Calculated properties

crystal; case; theory; remark; result
surface reaction CH2CCCCH_ads → CHCCCCH_ads + H_ads on single-crystal Mo(110); -; r2SCAN+rVV10//rev-vdW-DF2; the same calculation in rev-vdW-DF2 missed its lab check; forward barrier Ea,fwd, referenced to the adsorbed reactant 0.45 eV
the reaction SiH3SiH2SiH2* → SiH3SiH2* + SiH2* on Si-terminated C54-TiSi2(111); -; RPBE//rev-vdW-DF2; -; forward barrier Ea,fwd, referenced to the adsorbed reactant 0.48 eV
dissociation of adsorbed cyclo[C(CH(CH3)2)CHCC(CH3)(O)CHCH] into cyclo[C(CH(CH2)(CH3))CHCC(CH3)(O)CHCH]* and H* on Ru(10-15); -; RPBE//rev-vdW-DF2; -; forward barrier Ea,fwd, referenced to the adsorbed reactant 0.43 eV
reaction SiHF3(a) → SiF3(a) + H(a) on RhSi(011) in the MnP structure with Si termination (axes b < a < c); -; r2SCAN+rVV10//rev-vdW-DF2; "the same calculation in rev-vdW-DF2 missed its lab check; the saddle is mainly another motion than the bond's breaking; the top lies below the separated reactants or products"; "forward barrier Ea,fwd, referenced to the adsorbed reactant -0.01 eV; Ea,app (from the gas-phase reactant) -0.32 eV"
H loss from CH2NH2* to give CHNH2* and H* on the Si-terminated (210) facet of HfSi (axis convention b < c < a); -; r2SCAN+rVV10//rev-vdW-DF2; the same calculation in rev-vdW-DF2 missed its lab check; forward barrier Ea,fwd, referenced to the adsorbed reactant 0.83 eV
H loss from cyclo[C(CCH)CHCHCHCH]* to the surface, giving cyclo[C(CCH)CCHCHCH]* + H*, on Al/Co-terminated CoAl(110); -; optB88-vdW//rev-vdW-DF2; the same calculation in rev-vdW-DF2 missed its lab check; forward barrier Ea,fwd, referenced to the adsorbed reactant 0.63 eV
CH4* → CH3* + H* on the Al-terminated Al3Ti(110) surface; -; r2SCAN+rVV10//rev-vdW-DF2; the same calculation in rev-vdW-DF2 missed its lab check; "forward barrier Ea,fwd, referenced to the adsorbed reactant 1.70 eV; Ea,app (from the gas-phase reactant) 1.57 eV"
elementary step SiH2OH* + * → SiH2* + OH* on W(110); -; rev-vdW-DF2; this method missed its lab check; forward barrier Ea,fwd, referenced to the adsorbed reactant 0.58 eV
surface reaction BHCl_ads → BH_ads + Cl_ads on single-crystal Co(0001); -; r2SCAN+rVV10//rev-vdW-DF2; the same calculation in rev-vdW-DF2 missed its lab check; forward barrier Ea,fwd, referenced to the adsorbed reactant 0.35 eV
surface reaction CHCC(ad) → CH(ad) + C2(ad) on Si-terminated CoSi2(111) after deposition of 16.1 Si atoms/nm²; 1.12 nm² of surface per periodic cell; rev-vdW-DF2; "this method missed its lab check on clean surfaces' barriers; the barrier may be too high, as the path starts above the reactants' lowest state; the surface itself rearranges"; "forward barrier Ea,fwd, referenced to the adsorbed reactant 2.43 eV; ETS(covered) − ETS(clean), both relative to the gas phase 1.79 eV"
the reaction AlH(CH3)I* → Al(CH3)I* + H* on Al-terminated γ-TiAl(110); -; r2SCAN+rVV10//rev-vdW-DF2; "the same calculation in rev-vdW-DF2 missed its lab check; the saddle has no imaginary mode on a rigid slab; the saddle is mainly another motion than the bond's breaking; the slab's lower magnetic state isn't used"; "forward barrier Ea,fwd, referenced to the adsorbed reactant 0.05 eV; Ea,app (from the gas-phase reactant) -2.05 eV"
Cl loss from cyclo[C(CH2CH3)(SiCl)CHCHCHCH]* to the surface, giving cyclo[C(CH2CH3)(Si)CHCHCHCH]* + Cl*, on Ni/Si-terminated NiSi(111); -; r2SCAN+rVV10//rev-vdW-DF2; "the same calculation in rev-vdW-DF2 missed its lab check; the surface itself rearranges; the barrier may be too low, as DFT didn't follow the whole path"; forward barrier Ea,fwd, referenced to the adsorbed reactant 0.51 eV
W(CH3)3* dissociation to W(CH3)2* + CH3* on Si-terminated WSi2(112) (tetragonal phase); -; optB88-vdW//rev-vdW-DF2; "the same calculation in rev-vdW-DF2 missed its lab check; the saddle has no imaginary mode on a rigid slab; further bonds break past the saddle"; forward barrier Ea,fwd, referenced to the adsorbed reactant 0.31 eV
reaction Ru(tmm)(CO)2* → Ru(tmm)(CO)* + CO* on Ru/Si-terminated CsCl-type RuSi(110); tmm: trimethylenemethane; RPBE//rev-vdW-DF2; -; forward barrier Ea,fwd, referenced to the adsorbed reactant 0.35 eV
transfer of a single fluorine atom from adsorbed Al(CH3CH(CH2)CH3)F2 to the aluminum-terminated Al3Ta(110) surface leaving adsorbed Al(CH3CH(CH2)CH3)F; -; RPBE//rev-vdW-DF2; -; "forward barrier Ea,fwd, referenced to the adsorbed reactant 0.68 eV; Ea,app (from the gas-phase reactant) -0.62 eV"
formation of Rh* and F* from RhF* on the Rh(111) surface with N preadsorbed at an areal density of 6.0 nm⁻²; 1.01 nm² of surface per periodic cell; optB88-vdW//rev-vdW-DF2; "the same calculation in rev-vdW-DF2 missed its lab check on clean surfaces' barriers; the layer has a lower arrangement that the search missed"; "forward barrier Ea,fwd, referenced to the adsorbed reactant 0.77 eV; ETS − E(separately adsorbed products) 0.38 eV; ETS(covered) − ETS(clean), both relative to the gas phase 0.08 eV"